Computed values

r2SCAN+rVV10//rev-vdW-DF2 predicts that c-[C(CHCH3)CHCHCHCH]* + O* → c-[C(CHCH2)CHCHCHCH]* + OH* on Mo(110) (remark: the same calculation in rev-vdW-DF2 missed its lab check) has a transition-state energy relative to the separately adsorbed reactants of 1.16 eV.
r2SCAN+rVV10//rev-vdW-DF2 gives the elementary step CCHCHC(CH)CHC* + O* → CCHCHC(C)CHC* + OH* on Ru(0001) (remark: the same calculation in rev-vdW-DF2 missed its lab check) a transition-state energy relative to the separately adsorbed reactants of 1.65 eV.